DFT results

Calculations on FePdMn2N in P4/mmm with rSCAN (remark: doubtful) yield a ΔE_f of -0.39 eV atom⁻¹.
Calculations on CuNb in No. 221 with DFT-LDA yield a ΔE_f of 0.20 eV atom⁻¹.
With DFT (r2SCAN), we obtain for Ba₄YSbS₈ in No. 65 a ΔE_f of -1.85 eV atom⁻¹.
Calculations on PbSnMgTe₃ in No. 44 with MACE-MPA-0 (machine-learned potential) yield a ΔE_f of -0.51 eV atom⁻¹.